Task: estimate the r²SCAN+rVV10 in VASP result for octafluorocyclobutane adsorbed on hydroxylated α-Al2O3(0001), with 15.3 bridging OH per nm² (coverage 0.73 per nm², intact) (remark: not checked against measurements).
Answer: adsorption energy (negative if bound) -0.46 eV